DFT results

* tetragonal Co-Mn-Al compound Co₂MnAl in #123: DFT-HSE06 (remark: doubtful) bulk modulus B 106 GPa
* monoclinic barium strontium calcium sulfide Ba₂SrCaS₄ in #10: HLE17 (remark: doubtful) average electron effective mass 0.53 m₀
* K2MgGeCl6 in R-3: DFT-PBEsol directionally averaged hole effective mass (harmonic mean) 2.244 m₀
* triclinic ZnCdAl₃GaO₈ in #2: DFT-PBEsol highest Gamma-point phonon wavenumber of the calculated cell 712.3 1/cm, mixing energy relative to ZnCdGa₄O₈ and ZnCdAl₄O₈ in the C2/m structure 10.55 meV per atom